r2SCAN+SOC gives Mg2RuGa (10-10) in P6_3/mmc (11.2 Å thick layer) a density of states within about 0.2 eV of the Fermi level of 0.625 states/eV per atom.
DFT-HSE06 predicts that the (100) surface of BaI4 in P-1 (11.5 Å film) has an electron affinity of 4.4 eV.
DFT-PBEsol gives Zr3Rh2PdAl3 in P-62m a formation energy of -0.8 eV per atom.
HISS gives calcium nitride chloride (11-20) in P6_3/mmc (3.6 Å thick layer) (remark: doubtful: it includes the strain energy of another functional's geometry) a surface energy of 0.7 J/m².
DFT-PBEsol gives VGeSb in P4/nmm a formation energy of -0.2 eV per atom.
DFT-PBEsol predicts that Nb3WMo2 (001) in Imma (13.6 Å thick layer) has a surface energy of 3.0 J/m².
DFT-HSE06 predicts that neutral antisite Sn on the Fe sublattice (Sn(Fe)) in FeCoSn4 in I422 (24-atom supercell, referenced to the pure elements) (remark: doubtful: it includes the strain energy of another functional's geometry) has a formation energy of 2.8 eV.
DFT-r2SCAN predicts that Cd2CuP2O8 (001) in P-1 (13.0 Å thick layer) has a largest spin moment on one atom of 0.698 μB.